First-principles data

Task: estimate the BEEF-vdW result for the (100) facet of MgLu2Ge2 (No. 127) (14.1 Å slab).
Answer: DOS near EF (about ±0.2 eV) 0.355 states/eV per atom

Task: estimate the DFT-PBEsol result for the (110) facet of CaMg2Y3 (No. 123) (5.3 Å slab).
Answer: DOS near EF (about ±0.2 eV) 1.337 states/eV per atom

Task: estimate the optB86b-vdW result for the (10-10) facet of VCu2 (No. 191) (17.9 Å slab).
Answer: DOS near EF (about ±0.2 eV) 0.769 states/eV per atom

Q: What does DFT-PBEsol give for a film with its surfaces parallel to the (100) planes of Mn2Hg5 (thickness ~10 Å, Ag replacing the outermost Hg atoms)?
A: The DOS near EF (about ±0.2 eV) is 0.594 states/eV per atom, the spin polarisation near the Fermi level is -34.01 % and the highest spin magnetic moment among all atomic sites is 3.958 μB.

Q: What does DFT (LDA) give for HfNi2Cu (I4/mmm)?
A: The DOS near EF (about ±0.2 eV) is 0.393 states/eV per atom and the Fermi-surface average of vF is 4.681 10⁵ m/s.

Task: estimate the vdW-DF-C09 result for the (11-20) surface of TiCuAl (P-6m2) (4.2 Å film).
Answer: DOS near EF (about ±0.2 eV) 1.245 states/eV per atom

Q: What does r2SCAN+SOC give for ZrTa5Nb4 (No. 123)?
A: The DOS near EF (about ±0.2 eV) is 1.350 states/eV per atom.

Q: What does rev-vdW-DF2 give for the (100) facet of Nb4SiBi2 (No. 140) (10.5 Å slab)?
A: The DOS near EF (about ±0.2 eV) is 0.782 states/eV per atom.

Task: estimate the DFT (r2SCAN) result for the (110) facet of Sc2NiGa (No. 123) (4.5 Å slab).
Answer: DOS near EF (about ±0.2 eV) 1.205 states/eV per atom

Q: What does optPBE-vdW give for the (110) facet of HfTi2V2N5 (No. 139) (8.5 Å slab)?
A: The DOS near EF (about ±0.2 eV) is 0.598 states/eV per atom.

Task: estimate the hybrid DFT (HSE06) result for the (100) surface of CaAl4 (I4/mmm) (4.3 Å film) (remark: doubtful).
Answer: DOS near EF (about ±0.2 eV) 0.416 states/eV per atom

Q: What does vdW-DF give for the (010) surface of La6Te3SeS2 (C2/m) (12.9 Å film)?
A: The DOS near EF (about ±0.2 eV) is 0.614 states/eV per atom.